| Compound | Space group | Theory | V/N [Å^3/atom] |
|---|---|---|---|
| K4SiGeP4 | I222 | hybrid DFT (HSE06) | 28.0 |